DFT results

## zinc-blende gallium arsenide (F-43m, #216), Pd replacing Ga, M_tot = 2 μ_B at q = -1, M_tot = 1 μ_B at q = -2
r²SCAN results
remark: the spin is unsure
ΔQ in the one-dimensional configuration coordinate diagram (-1/-2): 2.79 amu^½ Å
maximum displacement of any atom between the q = -1 and q = -2 geometries: 0.10 angstrom